HSE06 with spin-orbit coupling predicts that SnTe (space group R3̄m) has a bandgap calculated using HSE06 with SOC of 0.00 eV, a signed inversion gap at the HSE06 level (positive if normal, negative if inverted) of -0.07 eV and a HSE06 topological band gap of 0.00 eV.